First-principles data

r2SCAN meta-GGA gives Mg4Zn7O11 in Cc a formation energy of -2.1 eV per atom. r2SCAN meta-GGA gives MgNbIrZn in No. 216 a formation energy of -0.4 eV per atom. HSE06 hybrid DFT gives BaSnS2 in R-3 a formation energy of -1.4 eV per atom. r2SCAN meta-GGA predicts that CsBa2Ta2O6(BO3) in No. 113 has a formation energy of -3.0 eV per atom. r2SCAN+rVV10 gives (H3O)CdCl2F in No. 164 a formation energy of -1.4 eV per atom. r2SCAN+rVV10 predicts that In2Ga7AlAs10 in No. 1 has a formation energy of -0.4 eV per atom. HSE06 hybrid DFT predicts that LuAgV2O7 in No. 5 has a formation energy of -2.5 eV per atom. r2SCAN meta-GGA gives HfW2N4 in Pnnm a formation energy of -1.1 eV per atom. r2SCAN meta-GGA gives PtBe12 in No. 139 a formation energy of -0.1 eV per atom. r2SCAN+rVV10 predicts that Rb3VOSe3 in No. 62 has a formation energy of -1.6 eV per atom. r2SCANh predicts that Ba23PbMo8O48 in No. 1 has a formation energy of -2.7 eV per atom. r2SCAN meta-GGA predicts that Y4Ga3Te in No. 63 has a formation energy of -1.0 eV per atom. r2SCAN meta-GGA gives Li4CaO3 in No. 166 a formation energy of -2.3 eV per atom. r2SCAN+rVV10 predicts that TiTe2 in No. 165 has a formation energy of -0.8 eV per atom. When TiTe2 (P-3m1) is measured, the formation enthalpy is -50.9 kcal/mol. r2SCAN+rVV10 gives Sc5ZrN4 in No. 164 a formation energy of -1.8 eV per atom. r2SCAN meta-GGA predicts that Ti2Si3S in No. 63 has a formation energy of -0.8 eV per atom. r2SCAN meta-GGA predicts that NaW5ReAsTe7 in P1 has a formation energy of -0.2 eV per atom. r2SCAN meta-GGA gives Li2Ta7C6N2 in No. 164 a formation energy of -0.8 eV per atom. r2SCAN meta-GGA gives KZr2N2Se2 in No. 166 a formation energy of -1.6 eV per atom. r2SCAN+rVV10 gives Tl11Sr12AuBr24Cl12 in No. 44 a formation energy of -1.9 eV per atom. r2SCAN meta-GGA predicts that K2Pt in No. 140 has a formation energy of 0.0 eV per atom. r2SCAN+rVV10 predicts that Cu2BeSiO4 in No. 121 has a formation energy of -1.9 eV per atom. r2SCAN+rVV10 gives BiScSe in No. 129 a formation energy of -1.2 eV per atom. r2SCAN meta-GGA predicts that V2Fe in I4/mmm has a formation energy of -0.1 eV per atom.